When HfPdGa [P-6m2] is calculated with PET-OMat-S (machine-learned potential) (remark: without LO-TO splitting), the top zone-centre optical mode is 219 1/cm.
We ran r2SCAN on Bi1 F1 Te1 [R3̄m, rhombohedral] (remark: without LO-TO splitting) and found that its top zone-centre optical mode is 381 1/cm.
We ran rigid-ion Morse (force field) on Mg2SnGeO6 [C2/m] (remark: without LO-TO splitting) and found that its top zone-centre optical mode is 828 1/cm.
We ran PBEsol on Ta3Nb5Pt2 [Amm2] (+1.2% shear strain between [010] and [100]) (remark: without LO-TO splitting) and found that its top zone-centre optical mode is 232 1/cm.